First-principles data

- cubic copper (Cu) (Fm-3m, No. 225), randomly distributed Br_Cu substitutional defects, 5.8 defects per 100 lattice sites: PBEsol typical Br–Br nearest-neighbor distance 3.26 Å, typical nearest-neighbor distance from Br to Cu 2.51 Å, typical Cu–Cu nearest-neighbor distance 2.46 Å
- ZrSiO4 (I41/amd), Al on Si's site next to a vacancy of O, charge 0, spin 1/2, about Cs symmetry, nucleus: Al with 3 O at 1.71 to 1.72 Å, part of the defect and with the most spin: DD-PBE0 on HSE06 geometries ²⁷Al quadrupolar coupling constant 14.5 MHz, Voronoi spin population of the atom 0.395 electrons
- reaction Al(CH3)2(Cp)* → Al(CH3)2* + (Cp)* on Al/Ru-terminated RuAl(110): harmonic transition-state theory on RPBE//rev-vdW-DF2 (remark: further bonds break past the saddle) log₁₀(k_−1/s⁻¹), reverse step, per site with θ = 1 for each reacting adsorbate, T = 300 °C 4.9, log10 of the fraction of gas-phase collisions with the surface that lead to reaction at 300 °C -0.8
- P21/c Hf0.5Zr0.5O2 with 6.25% of the cations replaced by Si and 6.25% by Ce, fully relaxed Hf14Zr14Si2Ce2O64 supercell, one special quasi-random structure: r2SCAN+rVV10 (remark: the monoclinic phase is strongly distorted) ECN(Ce) 6.4, mean Ce bond length 2.249 Å, ECN(O) 3.0, mean O bond length 2.080 Å